DFT results

compound; case; method; remark; result
methylated amorphous SiO2 (a model of SiOCH), with 2.8 Si-CH3 and 1.4 OH per nm², carrying the product of O-H* + Ru(PhEt)(Et-chd) → O-Ru(PhEt)(Et-chd·H)*; reaction Ru(PhEt)(Et-chd·H)* + H2 → RuH(PhEt)* + Et-chd·H2, 1.45 nm² slab cell, gas phase at 10 Pa; transition-state theory on optB88-vdW//r2SCAN+rVV10; "not checked against measurements; a higher saddle may lie on the way; a lower path may exist; an unconfirmed saddle; its electronic state is in doubt; one patch of a glass that a learned potential made; the slab may have a lower form; with estimated vibrations"; log k (base 10, k in s⁻¹) for the surface reaction from the adsorbed state at 250 °C -2.9
a-Al2O3 with a surface OH coverage of 7.2 per nm²; "reaction O-[C4H12NSi]* + Hf(NMe2)4 → O-Hf(NMe2)3* + [C4H12NSi]NMe2 (Hf(NMe2)4 = tetrakis(dimethylamido)hafnium) at a full inhibitor layer of bis(dimethylamino)dimethylsilane (bound by SiMe2(NMe2)2 + H* → SiC4H12N* + C2H7N; 1.8 per nm²), less one molecule per cell,, 1.11 nm² slab cell, gas phase at 10 Pa"; transition-state theory on ωB97M-V//r2SCAN+rVV10; "not checked against measurements; crowded by its periodic images; from a constrained structure, not a true saddle; one patch of a glass that a learned potential made; the slab has a lower form; with estimated vibrations"; log k (base 10, k in s⁻¹) for the surface reaction from the adsorbed state at 250 °C -0.4
pristine W(110); "reaction Ta(NMe2)5 → Ta(NMe2)4* + NMe2* (Ta(NMe2)5 = pentakis(dimethylamido)tantalum) at a full inhibitor layer of aniline (bound by aniline → C6H6N* + ½ H2; 2.0 per nm²), 1.48 nm² slab cell, gas phase at 10 Pa"; transition-state theory on optB88-vdW//r2SCAN+rVV10; "not checked against measurements; with estimated vibrations"; log k (base 10, k in s⁻¹) for the surface reaction from the adsorbed state at 250 °C -6.4
amorphous Si3N4 film surface with NH2 and NH site densities of 4.3 and 4.3 nm⁻², respectively; "reaction Mo(CO)6 → MoC6O6(NH2)* (in which the surface's Si-N bond parts, with what it took from the surface in brackets) at a full inhibitor layer of methanesulfonic acid (bound by MeSO3H + NH2* → CH3SO3* + NH3; 3.4 per nm²), less one molecule per cell,, 1.16 nm² slab cell, gas phase at 10 Pa"; transition-state theory on optB88-vdW//r2SCAN+rVV10; "not checked against measurements; its edge-sharing tetrahedra may be unusually reactive; one patch of a glass that a learned potential made; the slab has a lower form; with estimated vibrations"; log k (base 10, k in s⁻¹) for the surface reaction from the adsorbed state at 250 °C -8.6
amorphous MoO3 with 4.1 OH per nm² (a model of molybdenum's native oxide); "reaction [C4H9S]* + MoO2Cl2 → Cl* + [C4H9S]MoO2Cl at a full inhibitor layer of butanethiol (bound by BuSH + OH* → C4H9S* + H2O; 4.1 per nm²), less one molecule per cell,, 1.46 nm² cell, gas at 10 Pa"; transition-state theory on rev-vdW-DF2//r2SCAN+rVV10; "not checked against measurements; from a constrained structure, not a true saddle; one patch of a glass that a learned potential made; with estimated vibrations"; log k (base 10, k in s⁻¹) for the surface reaction from the adsorbed state at 400 °C 4.0
pristine Pt(111); "reaction MoO2Cl2 → MoO2Cl* + Cl* at a full inhibitor layer of ethanol (bound by EtOH → C2H5O* + ½ H2; 4.2 per nm²), 1.67 nm² slab cell, gas phase at 10 Pa"; transition-state theory on optB88-vdW//r2SCAN+rVV10; "not checked against measurements; from a constrained structure, not a true saddle; the inhibitors move aside, over an unknown barrier; the reference layer relaxed to a lower form; the top may be a constrained point on the way into the layer; with estimated vibrations"; log k (base 10, k in s⁻¹) for the surface reaction from the adsorbed state at 400 °C 6.9
bare TiN(100) surface; "reaction [C3H7O]* + Ru(EtCp)2 → EtCp* + [C3H7O]Ru(EtCp) (Ru(EtCp)2 = bis(ethylcyclopentadienyl)ruthenium) at a full inhibitor layer of isopropanol (bound by iPrOH → C3H7O* + ½ H2; 5.0 per nm²), less one molecule per cell,, 1.78 nm² slab cell, gas phase at 10 Pa"; transition-state theory on rev-vdW-DF2//r2SCAN+rVV10; "not checked against measurements; from a constrained structure, not a true saddle; with estimated vibrations"; log k (base 10, k in s⁻¹) for the surface reaction from the adsorbed state at 250 °C -44.2
pristine Ru(0001); "reaction [C6H15O3Si]* + Ru(EtCp)(dmpd) → dmpd* + [C6H15O3Si]Ru(EtCp)* (Ru(EtCp)(dmpd) = (2,4-dimethylpentadienyl)(ethylcyclopentadienyl)ruthenium) at a full inhibitor layer of trimethoxy(propyl)silane (bound by Si(nPr)(OMe)3 → SiC6H15O3* + ½ H2; 1.9 per nm²), 1.57 nm² slab cell, gas phase at 10 Pa"; transition-state theory on optB88-vdW//r2SCAN+rVV10; "not checked against measurements; from a constrained structure, not a true saddle; with estimated vibrations"; log k (base 10, k in s⁻¹) for the surface reaction from the adsorbed state at 250 °C -24.4
amorphous Si2N2O (1.7 NH2/nm², 3.4 OH/nm², 3.4 NH/nm²); reaction N-H* + PH2(tBu) → N-PH2* + isobutane (PH2(tBu) = (tert-butyl)phosphine), 1.18 nm² slab cell, gas phase at 10 Pa; transition-state theory on rev-vdW-DF2//r2SCAN+rVV10; "this method missed its lab check on sticking probabilities; its edge-sharing tetrahedra may be unusually reactive; one patch of a glass that a learned potential made; the slab has a lower form; with estimated vibrations"; log k (base 10, k in s⁻¹) for the surface reaction from the adsorbed state at 250 °C -17.2
a-HfO2 with a surface OH coverage of 6.7 per nm²; "reaction C4H12NSi* + H2 → C4H13NSi + H* at a full inhibitor layer of bis(dimethylamino)dimethylsilane (bound by SiMe2(NMe2)2 + H* → SiC4H12N* + C2H7N; 1.7 per nm²), 1.19 nm² slab cell, gas phase at 10 Pa"; transition-state theory on HSE06-D3(BJ)//r2SCAN+rVV10; "r2SCAN+rVV10 missed its lab check on layers' densities and losses; from a constrained structure, not a true saddle; one patch of a glass that a learned potential made; with estimated vibrations"; log k (base 10, k in s⁻¹) for the surface reaction from the adsorbed state at 250 °C -17.1
amorphous Ta2O5 with 4.7 OH per nm²; reaction HfCp2Me2 → Hf(C5H5)2Me* + Me* (HfCp2Me2 = bis(cyclopentadienyl)dimethylhafnium), 1.27 nm² cell, gas at 10 Pa; transition-state theory on ωB97M-V//r2SCAN+rVV10; "r2SCAN+rVV10 missed its lab check on sticking probabilities; one patch of a glass that a learned potential made; the slab has a lower form; with estimated vibrations"; log k (base 10, k in s⁻¹) for the surface reaction from the adsorbed state at 250 °C 4.9
pristine Cu(111); "reaction HfCp(NMe2)3 → Hf(C5H5)(NMe2)2* + NMe2* (HfCp(NMe2)3 = (cyclopentadienyl)tris(dimethylamido)hafnium) at a full inhibitor layer of acetylacetone (enol) (bound by Hacac → C5H7O2* + ½ H2; 2.7 per nm²), less one molecule per cell,, 1.48 nm² slab cell, gas phase at 10 Pa"; transition-state theory on rev-vdW-DF2//r2SCAN+rVV10; "not checked against measurements; an unconfirmed saddle; the inhibitors move aside, over an unknown barrier; with estimated vibrations"; log k (base 10, k in s⁻¹) for the surface reaction from the adsorbed state at 250 °C -3.9